tetragonal Ta₉Fe₂₁Al₁₀ (space group P4/m) by r²SCAN => E_f -0.24 eV per atom
orthorhombic TaMoO₄ (space group Cmmm) by r²SCAN+U => E_f -2.69 eV per atom
ScTi4N4 (space group I4/m) by GGA-PBEsol => volume 10.7 Å3/atom
triclinic Be₄O₃(SeO₄) (space group P1) by r²SCAN => mean free path above which phonons carry half of the heat at 300 K (Boltzmann transport, r²SCAN) 10.9 nm, isotopically pure average lattice thermal conductivity at 300 K (r2SCAN, BTE) 6.18 W/(m·K), relative weight of four-phonon processes in the scattering of heat-conducting phonons at 300 K (r2SCAN Boltzmann transport) 18.9 %
orthorhombic CuSbTeSe (space group Pnma), temperature: 300 by Boltzmann equation in r²SCAN+rVV10 => average lattice thermal conductivity at 300 K from the Boltzmann transport equation with r2SCAN 1.02 W/(m·K), r2SCAN BTE phonon thermal conductivity κph in the direction of poorest heat conduction at 300 K 0.51 W/(m·K), κph anisotropy ratio (max/min, 300 K, r2SCAN-BTE) 3.40, average frequency-normalised phonon linewidth at 300 K (Boltzmann transport, r2SCAN) 4.82 %, relative coherence contribution to the lattice thermal conductivity at 300 K (BTE, r2SCAN) 13.86 %
trigonal Na₆BaCa₃Nb₂P₈ (space group P-3m1) by HSE => E_f -0.81 eV per atom
tetragonal Ta₂WRe (space group P4/mmm) by r²SCAN => degree of current spin polarization (negative when minority-spin dominated) 0.00 %, smallest principal plasma frequency 6.09 eV, free-carrier plasma frequency along the direction where it is highest 6.48 eV, ρ0λ 11.5 10⁻¹⁶ Ω m², ρλ along the best axis 10.8 10⁻¹⁶ Ω m², ρ × λ (worst-case axis) 12.0 10⁻¹⁶ Ω m²
orthorhombic Hg₃Cd₂ZnP₁₂ (space group C222₁) by HSE => theoretical energy gap 1.07 eV
triclinic Ba₈Fe₇GaSi₄O₂₈ (space group P1), (110)-oriented surface, alternative termination by r²SCAN+U => specific surface energy 0.80 J/m²
BiInO3 (space group R3c) by r²SCANh => total magnetic moment per atom 0.00 Bohr magnetons per atom
rhombohedral LaHBr₂ (space group R3m) by vdW-DF-cx => D_calc 4.93 g/cm^3, ΔE vs. competing phases -42 meV per atom
BaSi4O9 (space group P-6c2) by HSE => E_f -2.98 eV per atom
trigonal NaSc(SeO₃)₂ (space group P-3) by r²SCAN+rVV10 => D_calc 3.51 g/cm^3, ΔE vs. competing phases 84 meV per atom, cohesive energy of the solid 4.60 eV per atom
orthorhombic CsYMgS₃ (space group Cmcm) by r²SCAN+rVV10 => highest zone-centre vibrational wavenumber excluding the longitudinal-optical (LO) shift 420 cm⁻¹, wavenumber of the most intense infrared absorption band 193 cm⁻¹, fraction of the total IR intensity in the strongest line 26 %, integrated intensity of the strongest infrared band 570 km/mol per formula unit, ΣI_IR/V (all modes) 12.89 km/mol per Å³
monoclinic mercury sulfide (HgS) (space group C2/c) by r²SCAN => theoretical energy gap 1.85 eV; vs lab value: HgS (cinnabar (alpha), P3121): band gap = 2.1 eV (direct)
Zn2GaGeI3 (space group Pmm2), (001) surface by r²SCAN (remark: may be polar) => specific surface energy 0.32 J/m²
monoclinic SrLu₃GaSiO₉ (space group P2₁/c) by r²SCAN => D_calc 7.01 g/cm^3, cohesive energy of the solid 6.54 eV per atom
orthorhombic LaNiSn₂ (space group Cmcm) by r²SCAN => room-temperature resistivity 26.6 micro-ohm cm
rhombohedral Ti₇N₆ (space group R-3) by r²SCAN => shear elastic modulus 168 GPa, Young modulus 412 GPa
orthorhombic CdP (space group Pbca), temperature: 900, bands: hse06, carriers: electrons, doping: 19 by strained cells' levels (r²SCAN, without spin-orbit coupling) => deformation potential Ξ of the conduction band 2.7 eV
orthorhombic RbCu₂TaTe₄ (space group Ama2), temperature: 300, bands: hse06, carriers: electrons, doping: 19 by strained cells' stresses (r²SCAN+rVV10) => AMSET input longitudinal modulus 36 GPa
orthorhombic Tc₉Ni (space group Amm2), spin-orbit: if heavy by r²SCAN => α²F-weighted log-average phonon energy from r2SCAN, including any correction for SOC 18.0 meV, r2SCAN London penetration depth λL in the clean limit, including any SOC correction 60 nm, clean-limit coherence length (r2SCAN, with any SOC correction) 16 nm, relative spread of the superconducting gap over the Fermi surface (r2SCAN, with any SOC correction) 28 %, product λ⟨ω²⟩ of EPC constant and mean square phonon frequency in r2SCAN, with any SOC correction 390 meV²
trigonal CuRhTe₂ (space group P-3m1), (01-11)-oriented surface by r²SCAN => specific surface energy 0.48 J/m²
trigonal Mg₂Ni₂Al₂O₉ (space group P-3c1) by r²SCAN => E_f -2.20 eV per atom